Computed values

Task: estimate the AM05 result for a (100)-oriented surface of Rb2PdH4 (I4/mmm) (9.0 Å thick).
Answer: E_vac − E_VBM 4.27 eV

Q: What does mTASK give for a slab cut parallel to the (11-20) plane of CdInSbSe (film thickness ~9 Å, plane indexed on the ordered lattice, P replacing the outermost Sb atoms)?
A: The E_vac − E_VBM is 5.50 eV.

Measurements on CdS (P63mc) find an ionisation energy of 7.21 eV.
Task: estimate the r²SCAN+D3(BJ) result for the (11-20) surface of CdS (R3m) (8.2 Å film).
Answer: E_vac − E_VBM 6.34 eV

Task: estimate the DFT (r2SCAN) result for a (11-20)-oriented surface of RbK2Bi (P-6m2) (15.4 Å thick).
Answer: E_vac − E_VBM 2.69 eV

Q: What does hybrid DFT (HSE06) give for the (110) surface of Ba2CdAsBi (Cmc21) (18.3 Å film)?
A: The E_vac − E_VBM is 2.82 eV.

Task: estimate the DFT (r2SCAN) result for a (001)-oriented surface of K2TiBr4I2 (C2/m) (12.5 Å thick).
Answer: E_vac − E_VBM 6.28 eV

Task: estimate the HISS result for a 2D slab of In3SeF7 (P3m1) (1-layer) (remark: doubtful).
Answer: E_vac − E_VBM 8.77 eV

Q: What does DFT (r2SCAN) give for a 2D slab of NbTeSeI2 (C2/m) (2 layers thick)?
A: The E_vac − E_VBM is 5.01 eV.

Task: estimate the r²SCAN+D3(BJ) result for a 2D slab of InGaTe2 (P3m1) (1-layer) (remark: doubtful).
Answer: E_vac − E_VBM 5.53 eV

Task: estimate the WC result for a 2D slab of Sn2S3.
Answer: E_vac − E_VBM 5.67 eV

Task: estimate the optB86b-vdW result for a (100)-oriented surface of BPSe4 (I-4) (11.2 Å thick).
Answer: E_vac − E_VBM 5.39 eV

Q: What does hybrid DFT (HSE06) give for a (010)-oriented surface of Ge9C (Cm) (7.7 Å thick)?
A: The E_vac − E_VBM is 4.88 eV.